{"formula": "anatase titanium(IV) oxide", "case": "substitutional vanadium on the Ti site, most stable geometry for each charge state", "xc": "HSE06", "remark": "the supercell may bias an open shell's anisotropy; not checked against measurements", "lowest principal value of the elastic dipole (positive if it expands the crystal) (charge 0) [eV]": -3.0, "middle principal value of the elastic dipole (positive if it expands the crystal) (charge 0) [eV]": -1.2, "highest principal value of the elastic dipole (positive if it expands the crystal) (charge 0) [eV]": 0.5}
{"formula": "Al7BN8", "sg": "#8", "case": "substitutional Hf on the Al site, chemically ordered alloy, 4b site, 4 N neighbors, mean bond length 1.90 Å", "xc": "HSE06", "distance from the Hf atom to its nearest neighbour, N (charge +1) [Å]": 1.99, "displacement of the Hf atom from the lattice site (charge +1) [Å]": 0.10, "distance from the Hf atom to its nearest neighbour, N (charge 0) [Å]": 2.04, "displacement of the Hf atom from the lattice site (charge 0) [Å]": 0.14, "distance from the Hf atom to its nearest neighbour, N (charge -1) [Å]": 2.05, "displacement of the Hf atom from the lattice site (charge -1) [Å]": 0.16}
{"formula": "clean W(110)", "case": "ordered monolayer of the amine C18H39N (R-NH2 → RNH2*, R = octadecyl), grafting density 3.54 molecules/nm², 1 per simulation cell", "xc": "rev-vdW-DF2", "remark": "not checked against measurements", "reaction energy per molecule (from the uncoated surface and the gas, negative if favourable) [eV]": -2.71, "reaction energy per area (from the uncoated surface and the gas, negative if favourable) [eV/nm²]": -9.6, "work function of the uncoated surface [eV]": 5.07}
{"formula": "InGaZnO4 in the amorphous phase", "case": "O atom (bonded to 3 In and 1 Ga; 3.01 Å from the defect) at an O vacancy (charge 0; the missing O was bonded to 2 Ga and 1 Zn; nearest metals Ga at 2.3 Å, Zn at 2.7 Å, Ga at 3.1 Å, Ga at 3.2 Å and Zn at 3.5 Å)", "xc": "r²SCAN", "remark": "such values missed their lab check; a learned potential made the glass; includes a lasting rearrangement of the glass", "quadrupole coupling C_Q of ¹⁷O [MHz]": 2.45, "field-gradient asymmetry η": 0.54}
{"formula": "gas-phase dissociative ionization e⁻ + PH2(SMe) → PH(SMe)⁺ + H + 2 e⁻", "xc": "ωB97M-V//ωB97X-D3(BJ)", "remark": "not checked against measurements", "thermochemical threshold energy at 0 K [eV]": 10.71}
{"formula": "free-standing Hf0.5Zr0.5O2 slab (parent phase: antipolar orthorhombic Pbca, orientation: (001), cation layers: 5)", "case": "clean slab, Hf and Zr on alternating planes, indexed to a 10.0 × 5.2 × 5.1 Å bulk cell", "xc": "one-shot HSE06 on r2SCAN+rVV10 orbitals and geometries", "remark": "not checked against measurements; the k-mesh can miss a band edge", "electron affinity (from the bulk band edge, mean of both faces) [eV]": 2.32}
{"formula": "2% biaxially tensile-strained free-standing ML 2H-WS2 containing one Cl_S defect", "xc": "HSE06", "remark": "depends on the cell's size; a lower bound, as the guest's own compounds aren't counted; not checked against measurements", "formation energy when neutral (W-rich, with Cl from Cl2 gas) [eV]": 0.38, "formation energy when neutral (S-rich, with Cl from Cl2 gas) [eV]": 1.74}
{"formula": "Co at the Σ11 (332)[1-10] symmetric tilt grain boundary of fcc Cu", "case": "solute on the roomiest Cu site, 1.20 nm² of boundary per solute atom", "xc": "r²SCAN", "remark": "this method missed its lab check", "segregation energy from a substitutional site in bulk Cu (negative if bound) [eV]": 0.07}
{"formula": "polar orthorhombic (Pca21) Hf0.5Zr0.5O2 with Cd on 3.12% of the cation sites and compensating vacancies on 1.56% of the O sites", "case": "stress-free, one quasi-random Zr16Hf15CdO63 cell, uniform polarization reversal with oxygen crossing the cation planes, through Pbcm", "xc": "r2SCAN+rVV10", "remark": "not checked against measurements", "switching barrier [meV per formula unit]": 148.4, "energy of the reversed state relative to the start, with the dopants left in place [meV per formula unit]": 0.9, "spontaneous polarization (half the charge switched along c) [μC/cm²]": 65.5}
{"formula": "antipolar orthorhombic (Pbca) Hf0.5Zr0.5O2 doped with 6.25 cat.% Sc, charge-compensated by oxygen vacancies on 1.56% of the O sites", "case": "εxx = εyy = -1% referred to the polar phase's (001) plane, this phase's own lowest-energy orientation, one SQS realization, Hf15Zr15Sc2O63", "xc": "r2SCAN+rVV10", "volume per cation site [Å³]": 33.01, "mean in-plane stress (positive if tensile) [GPa]": -3.2}
{"formula": "clean Co(0001)", "case": "N atom (in C2H6N; bonded to 2 C, and to 2 Co of the surface) of the adsorbed product of the step SiMe3* → SiMe2* + Me* (earlier: SiMe3(NMe2) dissociates at its bond to NMe2), coverage = 1.19/nm2", "xc": "r2SCAN ΔSCF on r2SCAN+rVV10 geometries", "remark": "not checked against measurements; the product may have lower forms", "core-level N 1s binding-energy shift (relative to N bonded to 2 C and Si in gaseous SiMe3(NMe2), after adding the adsorbate-free surface's work function) [eV]": -0.79, "initial-state part of the N 1s shift (relative to N bonded to 2 C and Si in gaseous SiMe3(NMe2), after adding the adsorbate-free surface's work function) [eV]": 2.33, "final-state (screening) part of the N 1s shift (relative to N bonded to 2 C and Si in gaseous SiMe3(NMe2), after adding the adsorbate-free surface's work function) [eV]": -3.12}
{"formula": "gaseous NbF", "case": "name: niobium monofluoride", "xc": "ωB97M-V//ωB97X-D3(BJ)", "remark": "not checked against measurements; a ground state's spin is unsure", "adiabatic electron affinity [eV]": 0.92, "anion vertical detachment energy [eV]": 0.94}